Simulation summary

one Re atom on free-standing graphene with a six-atom hole (one ring) whose 6 rim atoms each carry one H; RPBE on r2SCAN+rVV10 geometries (remark: the same calculation in r2SCAN+rVV10 missed its lab check); energy at the top of the pass-through path measured from the adatom state on the pristine monolayer: 0.02 eV
single Re adatom on free-standing monolayer h-BN with an H-terminated six-atom ring vacancy (6 rim atoms, one H each); RPBE on r2SCAN+rVV10 geometries (remark: the same calculation in r2SCAN+rVV10 missed its lab check; a lower state that displaces an atom of the sheet isn't counted); energy change from an adatom on the pristine sheet to the most stable site: 0.18 eV
Re adatom on a free-standing 1H-MoS₂ monolayer with a V_S2 column vacancy (top and bottom S of the same column missing); rev-vdW-DF2 on r2SCAN+rVV10 geometries (remark: the same calculation in r2SCAN+rVV10 missed its lab check); energy change from an adatom on the pristine sheet to the most stable site: -2.80 eV; energy at the top of the pass-through path measured from the adatom state on the pristine monolayer: -0.58 eV